Compound & Space group & Theory & Remark & Energy of mixing from MgCdZn2S4 and MgCdZn2Se4 in the R3m structure [meV/atom] \\
\hline
MgCdZn2SeS3 & No. 8 & HSE06 hybrid DFT & doubtful: it includes the strain energy of another functional's geometry & 20.09 \\